formula, theory, remark, φ_Bp [eV]
AlPb/a-Al₂O₃ interface, r²SCAN with HSE06 band edges, a learned potential made the glass; doubtful, 4.626